RuSbO₄ in P2₁/c, at 600 K
functional: r2SCAN
intragrain lattice thermal conductivity along a for a grain size of 100 nm: 11 W m-1 K-1
grain-interior phonon thermal conductivity parallel to b at 100 nm grain size: 9.5 W m-1 K-1
intragrain lattice thermal conductivity along c for a grain size of 100 nm: 12 W m-1 K-1

weberite-type TaHo₃O₇, at 300 K
functional: r2SCAN
intragrain lattice thermal conductivity along a for a grain size of 100 nm: 1.6 W m-1 K-1
grain-interior phonon thermal conductivity parallel to b at 100 nm grain size: 1.9 W m-1 K-1
intragrain lattice thermal conductivity along c for a grain size of 100 nm: 2.4 W m-1 K-1

AlAgGeSe₄ in I4̄, at 300 K
functional: r2SCAN+rVV10
intragrain lattice thermal conductivity along a for a grain size of 100 nm: 1.3 W m-1 K-1
grain-interior phonon thermal conductivity parallel to b at 100 nm grain size: 1.3 W m-1 K-1
intragrain lattice thermal conductivity along c for a grain size of 100 nm: 1.4 W m-1 K-1

tetragonal LaOCl in P4/nmm, at 300 K
functional: r2SCAN
intragrain lattice thermal conductivity along a for a grain size of 100 nm: 5.4 W m-1 K-1
grain-interior phonon thermal conductivity parallel to b at 100 nm grain size: 5.4 W m-1 K-1
intragrain lattice thermal conductivity along c for a grain size of 100 nm: 1.5 W m-1 K-1

Ca2AlNbO6 in P21/c, at 300 K
functional: r2SCAN
intragrain lattice thermal conductivity along a for a grain size of 100 nm: 4.8 W m-1 K-1
grain-interior phonon thermal conductivity parallel to b at 100 nm grain size: 4.6 W m-1 K-1
intragrain lattice thermal conductivity along c for a grain size of 100 nm: 4.8 W m-1 K-1

Pt₃MnO₆ in Cmmm, at 300 K
functional: r2SCAN+U
intragrain lattice thermal conductivity along a for a grain size of 100 nm: 12 W m-1 K-1
grain-interior phonon thermal conductivity parallel to b at 100 nm grain size: 10 W m-1 K-1
intragrain lattice thermal conductivity along c for a grain size of 100 nm: 20 W m-1 K-1

zinc indium selenide (ZnIn₂Se₄) in P4̄2m, at 600 K
functional: r2SCAN+rVV10
intragrain lattice thermal conductivity along a for a grain size of 100 nm: 1.9 W m-1 K-1
grain-interior phonon thermal conductivity parallel to b at 100 nm grain size: 1.9 W m-1 K-1
intragrain lattice thermal conductivity along c for a grain size of 100 nm: 1.9 W m-1 K-1

3R-molybdenum sulfide selenide in R3m, at 600 K
functional: r2SCAN+rVV10
intragrain lattice thermal conductivity along a for a grain size of 100 nm: 19 W m-1 K-1
grain-interior phonon thermal conductivity parallel to b at 100 nm grain size: 19 W m-1 K-1
intragrain lattice thermal conductivity along c for a grain size of 100 nm: 0.69 W m-1 K-1

Sr3MgSi2O8 in C2/c, at 300 K
functional: r2SCAN
intragrain lattice thermal conductivity along a for a grain size of 100 nm: 1.9 W m-1 K-1
grain-interior phonon thermal conductivity parallel to b at 100 nm grain size: 1.7 W m-1 K-1
intragrain lattice thermal conductivity along c for a grain size of 100 nm: 1.7 W m-1 K-1

CuYS₂ in Pnma, at 300 K
functional: r2SCAN
intragrain lattice thermal conductivity along a for a grain size of 100 nm: 1.1 W m-1 K-1
grain-interior phonon thermal conductivity parallel to b at 100 nm grain size: 1.6 W m-1 K-1
intragrain lattice thermal conductivity along c for a grain size of 100 nm: 1.1 W m-1 K-1

CaBaSi in P4/nmm, at 300 K
functional: r2SCAN
intragrain lattice thermal conductivity along a for a grain size of 100 nm: 2.3 W m-1 K-1
grain-interior phonon thermal conductivity parallel to b at 100 nm grain size: 2.3 W m-1 K-1
intragrain lattice thermal conductivity along c for a grain size of 100 nm: 1.0 W m-1 K-1

Ba2HgS3 in Pnma, at 300 K
functional: r2SCAN+rVV10
intragrain lattice thermal conductivity along a for a grain size of 100 nm: 0.84 W m-1 K-1
grain-interior phonon thermal conductivity parallel to b at 100 nm grain size: 1.4 W m-1 K-1
intragrain lattice thermal conductivity along c for a grain size of 100 nm: 0.73 W m-1 K-1

Ti₃O₃N₂ in Cm, at 300 K
functional: r2SCAN
intragrain lattice thermal conductivity along a for a grain size of 100 nm: 4.7 W m-1 K-1
grain-interior phonon thermal conductivity parallel to b at 100 nm grain size: 6.4 W m-1 K-1
intragrain lattice thermal conductivity along c for a grain size of 100 nm: 6.1 W m-1 K-1

ZnSrAs₂O₇ in P2₁/c, at 300 K
functional: r2SCAN
intragrain lattice thermal conductivity along a for a grain size of 100 nm: 1.9 W m-1 K-1
grain-interior phonon thermal conductivity parallel to b at 100 nm grain size: 1.8 W m-1 K-1
intragrain lattice thermal conductivity along c for a grain size of 100 nm: 1.6 W m-1 K-1

PdCuF₄ in P2₁/c, at 300 K
functional: r2SCAN+rVV10
intragrain lattice thermal conductivity along a for a grain size of 100 nm: 6.6 W m-1 K-1
grain-interior phonon thermal conductivity parallel to b at 100 nm grain size: 3.2 W m-1 K-1
intragrain lattice thermal conductivity along c for a grain size of 100 nm: 1.2 W m-1 K-1

SrFe₃P₄O₁₄ in P2₁/c, at 300 K
functional: r2SCAN+U
intragrain lattice thermal conductivity along a for a grain size of 100 nm: 2.4 W m-1 K-1
grain-interior phonon thermal conductivity parallel to b at 100 nm grain size: 2.1 W m-1 K-1
intragrain lattice thermal conductivity along c for a grain size of 100 nm: 2.4 W m-1 K-1

strontium hydride chloride (SrHCl) in P4/nmm, at 300 K
functional: r2SCAN
intragrain lattice thermal conductivity along a for a grain size of 100 nm: 3.9 W m-1 K-1
grain-interior phonon thermal conductivity parallel to b at 100 nm grain size: 3.9 W m-1 K-1
intragrain lattice thermal conductivity along c for a grain size of 100 nm: 2.6 W m-1 K-1

niobium(III) oxide (Nb₂O₃) in R3̄, at 300 K
functional: r2SCAN
intragrain lattice thermal conductivity along a for a grain size of 100 nm: 5.9 W m-1 K-1
grain-interior phonon thermal conductivity parallel to b at 100 nm grain size: 5.9 W m-1 K-1
intragrain lattice thermal conductivity along c for a grain size of 100 nm: 6.8 W m-1 K-1

Sc₂Ba₃S₆ in I4/mmm, at 300 K
functional: r2SCAN+rVV10
intragrain lattice thermal conductivity along a for a grain size of 100 nm: 2.2 W m-1 K-1
grain-interior phonon thermal conductivity parallel to b at 100 nm grain size: 2.2 W m-1 K-1
intragrain lattice thermal conductivity along c for a grain size of 100 nm: 0.82 W m-1 K-1

Ga₂TeSeS in Cc, at 600 K
functional: r2SCAN+rVV10
intragrain lattice thermal conductivity along a for a grain size of 100 nm: 0.89 W m-1 K-1
grain-interior phonon thermal conductivity parallel to b at 100 nm grain size: 0.67 W m-1 K-1
intragrain lattice thermal conductivity along c for a grain size of 100 nm: 1.1 W m-1 K-1

IrCrLaO₆ in P3̄1c, at 300 K
functional: r2SCAN+U
intragrain lattice thermal conductivity along a for a grain size of 100 nm: 3.7 W m-1 K-1
grain-interior phonon thermal conductivity parallel to b at 100 nm grain size: 3.7 W m-1 K-1
intragrain lattice thermal conductivity along c for a grain size of 100 nm: 3.1 W m-1 K-1

Cu2BeGeS4 in I-42m, at 600 K
functional: r2SCAN
intragrain lattice thermal conductivity along a for a grain size of 100 nm: 2.6 W m-1 K-1
grain-interior phonon thermal conductivity parallel to b at 100 nm grain size: 2.6 W m-1 K-1
intragrain lattice thermal conductivity along c for a grain size of 100 nm: 2.0 W m-1 K-1

MoYN₃ in Ama2, at 600 K
functional: r2SCAN
intragrain lattice thermal conductivity along a for a grain size of 100 nm: 3.5 W m-1 K-1
grain-interior phonon thermal conductivity parallel to b at 100 nm grain size: 1.6 W m-1 K-1
intragrain lattice thermal conductivity along c for a grain size of 100 nm: 1.7 W m-1 K-1

Sr₃Se₂S in P3̄m1, at 600 K
functional: r2SCAN+rVV10
intragrain lattice thermal conductivity along a for a grain size of 100 nm: 3.2 W m-1 K-1
grain-interior phonon thermal conductivity parallel to b at 100 nm grain size: 3.2 W m-1 K-1
intragrain lattice thermal conductivity along c for a grain size of 100 nm: 2.9 W m-1 K-1